Simulation summary

## Sc2NbB6 [P6/mmm], neutral Nb-on-Sc antisite, 27-atom cell, from the pure elements
DFT-HSE06 results
remark: doubtful: it includes the strain energy of another functional's geometry
E$_{form}$: -0.2 eV

## CaPdRhGe$_2$ [No. 119], neutral interstitial Ca, 25-atom simulation cell, with respect to the elemental phases
DFT-r2SCAN results
remark: doubtful
E$_{form}$: 3.9 eV

## Na3MoO3F3 [R3], neutral F vacancy, 30-atom cell, from the pure elements
DFT-PBEsol results
E$_{form}$: 5.3 eV

## Ru$_8$GeSi$_7$ [No. 123], neutral Si vacancy (site 3 of 5), 32-atom simulation cell, with respect to the elemental phases
PET-OMat-S (machine-learned potential) results
E$_{form}$: 1.3 eV